compound, space group, theory, remark, result
dissociative ionization of gas-phase CH2I by electron impact to give CHI⁺ + H + 2e⁻, -, r²SCAN-D4//ωB97X-D3(BJ), not checked against measurements, thermochemical threshold energy at 0 K 13.02 eV
rhombohedral Al5Mo intermetallic, "R-3c, No. 167", RPBE + Boltzmann transport, the same calculation in r2SCAN missed its lab check, phonon-limited resistivity at 295 K (along a) 22.2 μΩ cm; phonon-limited resistivity at 295 K (along c) 22.1 μΩ cm; phonon-limited resistivity at 295 K (averaged over directions) 22.1 μΩ cm